Computed values

Y2ScC (C2/c) | DFT (LDA) (remark: doubtful: it includes the strain energy of another functional's geometry) | ΔH_f: -0.18 eV/atom